First-principles data

HSE06-D3(BJ)//r2SCAN+rVV10 with a ωB97M-V cluster correction predicts that the etch step (*Si)SiF3 + H2O(g) → *SiH + SiF3(OH)(g) (H2O breaking the last Si-Si back bond; once the site has reacted with 2 F2) on fluorine-terminated silicon (110) with one Si-F bond per top-layer atom (simulation cell of 1.25 nm²) (remark: r2SCAN+rVV10 missed its lab check on barriers; may include the relief of strain in an etched pit) has an E(TS) − E(adsorbed products) of 3.30 eV.